Calculated properties

[PBEsol] hexagonal GdInO₃ (space group P6₃cm), Mn atom occupying an In lattice site, 1 in 6: lattice parameter along the a axis = 6.309 Å, cell length c = 12.14 Å, average of the 5 shortest interatomic distances from the doping site = 1.978 Å, per-atom volume change ΔV/V_0 = -2.046 %